{"compound": "(101) surface of α-cristobalite SiO2 with 4.9 Q³ silanols/nm²", "system": "band of the O-H stretch of weakly hydrogen-bonded OH bonded to Si (the higher in wavenumber of 2 such; 2 modes per cell) at the reacting site before the step O-H* + SiMe2(NMe2)2 → O-SiMe2(NMe2)* + HNMe2, in-plane cell area of 1.6 nm²", "method": "rev-vdW-DF2", "remark": "not checked against measurements", "out-of-plane IR intensity per cell [km/mol]": 5.5}